Calculated properties

According to DFT (PBE), Zr$_3$HfC$_4$ (Pm$\bar{3}$m) has a density of states within about 0.4 eV of the Fermi level of 0.156 states/eV per atom. At the DFT (PBE) level, neutral $\mathrm{N_{C}}$ in TiHf$_2$CN$_2$ (Imm2) (calculated in a cell of 30 atoms) shows a mean outward shift of the defect site's first shell of neighbours of 0.020 Å and a largest shift of a host atom of 0.041 Å.